Simulation summary

Within r2SCAN, Cs2ScU3O12 (R-3m) is found to have a U–O nearest-neighbor distance of 1.95 Å, a Sc–O nearest-neighbor distance of 2.09 Å and a Cs–O nearest-neighbor distance of 3.40 Å.